DFT results

r²SCAN+rVV10 predicts that ZrO2 in the polar orthorhombic Pca2_1 phase ((101) film at +3% biaxial strain) has an effective coordination number of zirconium of 6.5, an average first-shell bond length of Zr of 2.155 Å, an effective coordination number of oxygen of 3.3 and an average first-shell bond length of O of 2.157 Å.
r²SCAN+rVV10 predicts that polar o-phase HfO2 with Zr replacing 75% of the cations plane by plane, in adjacent cation planes normal to its b axis (stress-free, Zr24Hf8O64 cell) has an effective coordination number of zirconium of 6.8, an average first-shell bond length of Zr of 2.146 Å, an effective coordination number of hafnium of 6.8, an average first-shell bond length of Hf of 2.134 Å, an effective coordination number of oxygen of 3.4 and an average first-shell bond length of O of 2.142 Å.
r²SCAN+rVV10 predicts that CaZrO3 crystallized in a perovskite lattice ((001) film at +1% biaxial strain, space group P21/m) (remark: not checked against measurements) has a Zr effective coordination number of 6, a Δr_max(Zr) from the ideal site of 0.00 Å and a Δr_max(O) from the ideal site of 0.64 Å.